Na2BePH (P21/m) by r2SCAN => mean Bader atomic volume of sodium 9.8 Å^3, mean Bader atomic volume of beryllium 2.8 Å^3, mean Bader atomic volume of phosphorus 43.5 Å^3, mean Bader atomic volume of hydrogen 16.1 Å^3
VCoB (Cmcm) by r2SCAN => L* 78, a* coordinate in CIELAB color space 0.00, CIELAB b* (+ yellow, − blue) 0.00, chroma in the CIE L*a*b* colour space 0.00
CaNi₅B₂ (Immm) by r2SCAN => average volume per atom 11.1 A^3/atom
C₁₂H₁₄N₂O₅ (P1̄) by r2SCAN+rVV10 shifted to the HSE06 gap => refractive index in the long-wavelength limit 1.72, electronic dielectric constant 2.97, index of refraction n for 589 nm light 1.77, Δn (long-wavelength limit) 0.345, birefringence (λ = 589 nm) 0.402, Abbe number 21